{"formula": "CdS", "sg": "P63mc", "case": "on the lattice of CdSe", "xc": "Stillinger-Weber (force field)", "shear modulus (Hill average) [GPa]": 36.07, "Young's modulus (Hill average) [GPa]": 85.22, "elastic constant C11 [GPa]": 94.58, "elastic constant C12 [GPa]": 21.64, "elastic constant C13 [GPa]": 17.59, "elastic constant C33 [GPa]": 98.62, "measured": "unstrained CdS (P63mc): shear modulus = 15 GPa, Young's modulus = 42 GPa, C33 = 94.8 GPa (single crystal, 298 K); unstrained CdS (hexagonal, P63mc): C11 = 85.65 GPa (single crystal, 298 K), C12 = 53.2 GPa (single crystal, constant electric field), C13 = 46.38 GPa (single crystal)"}
{"formula": "Ga3P2Sb", "sg": "P3m1", "case": "on the lattice of In3P2Sb", "xc": "MACE-MPA-0 (machine-learned potential)", "shear modulus (Hill average) [GPa]": 22.26, "Young's modulus (Hill average) [GPa]": 44.04, "elastic constant C11 [GPa]": 50.87, "elastic constant C12 [GPa]": 3.88, "elastic constant C13 [GPa]": -2.75, "elastic constant C33 [GPa]": 34.68}